methylated amorphous SiO2 (a model of SiOCH), with 2.8 Si-CH3 and 1.4 OH per nm², carrying the product of O-H* + Ru(dmpd)2 → O-Ru(dmpd)* + Hdmpd, H2 adsorbed, 1.45 nm² cell, gas at 10 Pa | transition-state theory on HSE06-D3(BJ)//r2SCAN+rVV10 (remark: not checked against measurements; one patch of a glass that a learned potential made; the precursor's own reaction is doubtful; the slab may have a lower form) | log10 of the fractional coverage of physisorbed or chemisorbed intact molecules in equilibrium with the gas at 250 °C, not counting reactions: -5.9
clean (100)-oriented TiN surface, MoO2Cl2 adsorbed on a full inhibitor layer of butylamine (bound by BuNH2 → C4H10N* + ½ H2; 5.6 per nm²), less one molecule per cell,, 1.78 nm² surface unit cell, gas-phase pressure of 10 Pa | transition-state theory on r2SCAN+rVV10 (remark: not checked against measurements; with estimated vibrations) | log10 of the fractional coverage of physisorbed or chemisorbed intact molecules in equilibrium with the gas at 400 °C, not counting reactions: 0.0
amorphous Si3N4 with 4.3 NH2 and 4.3 NH per 100 Å² of surface, (cyclopentadienyl)tris(dimethylamido)hafnium adsorbed, 1.16 nm² surface unit cell, gas-phase pressure of 10 Pa | transition-state theory on ωB97M-V//r2SCAN+rVV10 (remark: not checked against measurements; a lower, reacted state exists; one patch of a glass that a learned potential made; the slab has a lower form) | log10 of the fractional coverage of physisorbed or chemisorbed intact molecules in equilibrium with the gas at 250 °C, not counting reactions: -4.5
bare Ru(0001), tricarbonyl(trimethylenemethane)ruthenium adsorbed on a full inhibitor layer of diethyl disulfide (bound by Et2S2 → 2 C2H5S*; 2.5 per nm²), less one molecule per cell,, 1.57 nm² cell, gas at 10 Pa | transition-state theory on rev-vdW-DF2//r2SCAN+rVV10 (remark: not checked against measurements; with estimated vibrations) | log10 of the fractional coverage of physisorbed or chemisorbed intact molecules in equilibrium with the gas at 250 °C, not counting reactions: -1.6
Cu (111), bare, bis(hexafluoroacetylacetonato)copper adsorbed on a full inhibitor layer of butanethiol (bound by BuSH → C4H9S* + ½ H2; 6.1 per nm²), less one molecule per cell,, 1.48 nm² surface unit cell, gas-phase pressure of 10 Pa | transition-state theory on r2SCAN+rVV10 (remark: not checked against measurements; the adsorbed precursor is ionized, so this holds only at about one per cell; with estimated vibrations) | log10 of the fractional coverage of physisorbed or chemisorbed intact molecules in equilibrium with the gas at 250 °C, not counting reactions: -4.7
a-HfO2 with a surface OH coverage of 6.7 per nm², (dimethylamino)dimethyl(3,3,3-trifluoropropyl)silane adsorbed, 1.19 nm² surface unit cell, gas-phase pressure of 10 Pa | transition-state theory on r2SCAN+rVV10 (remark: not checked against measurements; one patch of a glass that a learned potential made) | log10 of the fractional coverage of physisorbed or chemisorbed intact molecules in equilibrium with the gas at 250 °C, not counting reactions: -4.1
Ge(100)-(2×1):H with one H per dimer atom, Si2H6 adsorbed, 1.28 nm² surface unit cell, gas-phase pressure of 10 Pa | transition-state theory on r2SCAN+rVV10 (remark: not checked against measurements) | log10 of the fractional coverage of physisorbed or chemisorbed intact molecules in equilibrium with the gas at 250 °C, not counting reactions: -8.5
a-Al2O3 with a surface OH coverage of 7.2 per nm², (cyclopentadienyl)indium adsorbed on a full inhibitor layer of aniline (bound by aniline + OH* → C6H6N* + H2O; 4.5 per nm²), 1.11 nm² surface unit cell, gas-phase pressure of 10 Pa | transition-state theory on optB88-vdW//r2SCAN+rVV10 (remark: not checked against measurements; one patch of a glass that a learned potential made; the slab has a lower form; with estimated vibrations) | log10 of the fractional coverage of physisorbed or chemisorbed intact molecules in equilibrium with the gas at 250 °C, not counting reactions: -8.7
W (110), bare, triisobutylaluminium adsorbed on a full inhibitor layer of butanethiol (bound by BuSH → C4H9S* + ½ H2; 6.1 per nm²), 1.48 nm² surface unit cell, gas-phase pressure of 10 Pa | transition-state theory on r2SCAN+rVV10 (remark: not checked against measurements; with estimated vibrations) | log10 of the fractional coverage of physisorbed or chemisorbed intact molecules in equilibrium with the gas at 250 °C, not counting reactions: -11.1
GaN(0001) with every outermost Ga atom capped, 75% by OH and 25% by H2O, tetrakis(dimethylamido)hafnium adsorbed, 1.05 nm² surface unit cell, gas-phase pressure of 10 Pa | transition-state theory on r2SCAN+rVV10 (remark: not checked against measurements; a lower, reacted state exists; the polar slab has an unscreened field; the slab has a lower form) | log10 of the fractional coverage of physisorbed or chemisorbed intact molecules in equilibrium with the gas at 250 °C, not counting reactions: -8.9
amorphous Ta2O5 (4.7 OH per nm²) after chemisorption of MoO2(acac)2 as O-MoO2(acac)* at O-H* sites with release of acetylacetone (Hacac), H2 adsorbed, 1.27 nm² surface unit cell, gas-phase pressure of 10 Pa | transition-state theory on ωB97M-V//r2SCAN+rVV10 (remark: not checked against measurements; one patch of a glass that a learned potential made; the precursor's own reaction is doubtful; the reference surface relaxed to a lower form; the slab has a lower form) | log10 of the fractional coverage of physisorbed or chemisorbed intact molecules in equilibrium with the gas at 250 °C, not counting reactions: -7.6
amorphous MoO3 with 4.1 OH per nm² (a model of molybdenum's native oxide), carrying the product of Ru(cymene)(chd) → Ru(cymene)* + chd, H2 adsorbed, 1.46 nm² surface unit cell, gas-phase pressure of 10 Pa | transition-state theory on r2SCAN+rVV10 (remark: not checked against measurements; includes a rearrangement of the surface; one patch of a glass that a learned potential made; the precursor's own reaction is doubtful) | log10 of the fractional coverage of physisorbed or chemisorbed intact molecules in equilibrium with the gas at 250 °C, not counting reactions: -9.1
amorphous InGaZnO4 with 6.9 OH per nm², tricarbonyl(2,3-dimethylbutadiene)ruthenium adsorbed, 1.16 nm² cell, gas at 10 Pa | transition-state theory on optB88-vdW//r2SCAN+rVV10 (remark: not checked against measurements; one patch of a glass that a learned potential made; the slab has a lower form) | log10 of the fractional coverage of physisorbed or chemisorbed intact molecules in equilibrium with the gas at 250 °C, not counting reactions: -5.1
Si(110), with one H on each top Si atom, GeCl4 adsorbed, 1.25 nm² cell, gas at 10 Pa | transition-state theory on r2SCAN+rVV10 (remark: not checked against measurements) | log10 of the fractional coverage of physisorbed or chemisorbed intact molecules in equilibrium with the gas at 250 °C, not counting reactions: -9.6